Simulation summary

free-standing (001) slab of monoclinic (P21/c) Hf0.5Zr0.5O2 with 6 cation layers, Hf and Zr in alternate planes, with 1 NH3 taken up on each face per 27 Å² cell
functional: r2SCAN+rVV10
remark: not checked against measurements
surface stress along the 5.11 Å cell edge (tensile positive): -0.02 N/m
surface stress ⊥ 5.11 Å cell edge (+ tensile, − compressive): 0.50 N/m
magnitude of the surface shear stress along the 5.11 Å cell edge: 0.58 N/m